formula & system & theory & remark & ¹⁷O C_Q [MHz] & η_Q \\
\hline
amorphous-phase InGaZnO4 & O atom (bonded to 1 In, 1 Ga and 2 Zn; to 1 In and 2 Zn without the defect; 3.94 Å from the defect) at interstitial H (charge -1; as a hydroxyl; nearest metals Ga at 2.5 Å, Ga at 2.5 Å, Ga at 2.8 Å, Ga at 2.9 Å and In at 3.0 Å) & r²SCAN & such values missed their lab check; a learned potential made the glass; metals trap two of the electrons, and in HSE06 such forms are almost never as stable as charge +1; includes a lasting rearrangement of the glass & -3.65 & 0.43 \\